Crystal	Space group	System	Theory	Result
MgTi11Si8	P4/m	+1.6% equibiaxial strain in (001), other strain components zero	DFT-PBE	average nearest-neighbor distance ⟨d_NN⟩ 2.542 angstrom; shortest bond length from Si to its first coordination sphere 2.403 angstrom; distance from silicon to the furthest atom in its first coordination sphere 2.738 angstrom
Hf2AuAl3	R-3m	+2.4% equibiaxial strain in (11-20), other strain components zero	DFT (LDA)	average nearest-neighbor distance ⟨d_NN⟩ 2.774 angstrom; shortest bond length from Hf to its first coordination sphere 3.062 angstrom; distance from hafnium to the furthest atom in its first coordination sphere 3.307 angstrom